At the HSE level, Ti3Pt2Si [P4/mmm] (on the lattice of Ti3Pt2Ga) shows a lowest optical phonon frequency at Γ (imaginary shown as negative) of 59.11 cm⁻¹.
According to PET-MAD-S 1.6 (machine-learned potential), HgInAlTe4 [I-4] has a lowest optical phonon frequency at Γ (imaginary shown as negative) of 40.55 cm⁻¹.
At the GGA-PBEsol level, CaPt3B2 [P6/mmm] shows a lowest optical phonon frequency at Γ (imaginary shown as negative) of -41.15 cm⁻¹.
At the GGA-PBEsol level, Ge7C [Amm2, #38] ((001)-plane biaxial strain: -0.8%) shows a lowest optical phonon frequency at Γ (imaginary shown as negative) of 49.11 cm⁻¹.